Computed values

Crystal, Space group, Case, Method, Remark, Result
Au2Ag6Bi, Immm, at 6 GPa, r2SCAN meta-GGA, "doubtful: the k-mesh, or the interpolation on it, may be too coarse", electronic density of states near the Fermi level (within about 0.2 eV) 0.229 states/eV per atom
Nb3Ni2AgAl15, Cm, -, r2SCAN meta-GGA, -, electronic density of states near the Fermi level (within about 0.4 eV) 0.409 states/eV per atom
C5FeO5, C2/c, -1.2% (100) biaxial strain, r2SCAN+D3(BJ), doubtful, orientationally averaged effective hole mass (harmonic average) 6.272 m_e
HgSb2SeSCl2, Cm, +1% (100) biaxial strain, DD-RSH-CAM, -, computed direct band gap 2.204 eV
ScSb3Se4Te2, Cm, "uniaxial ε_[010] = -3%, ε_⊥ = 0", rev-vdW-DF2, doubtful: the gap is so narrow that the bands may be inverted, orientationally averaged effective hole mass (harmonic average) 0.291 m_e
MoMn3Se4, P-43m, on the lattice of MoMn3Te4, r2SCAN meta-GGA, doubtful, mean nearest-neighbour (NN) spacing 2.560 Å; average distance from the Se site to its 4 nearest neighbors 2.600 Å
C14H14NiO16, P-1, -, r2SCAN+rVV10, -, largest atomic spin magnetic moment 1.714 μB
K3CuS2, I41/amd, -, PET-MAD-S 1.6 (machine-learned potential), without LO-TO splitting, top zone-centre optical mode 389 cm^-1
β-KrF2, -, -, PET-OMat-S+D3(BJ) (machine-learned potential), doubtful: it relaxed to a cell whose proportions differ from the given one's by over 8%; without LO-TO splitting, top zone-centre optical mode 553 cm^-1
WZnAl2, Pmm2, -, r2SCAN meta-GGA, -, electronic density of states near the Fermi level (within about 0.2 eV) 0.405 states/eV per atom; average v_F 5.012 10⁵ m/s; structural energy difference relative to the I4/mmm form 128.8 meV atom⁻¹
Ta8Ru3Mg, P4/mmm, -, DFT (PBEsol), -, V/N 16.7 Å³ per atom
Co6PdCu, Pmm2, -, EAM (force field), -, bulk elastic modulus 168 GPa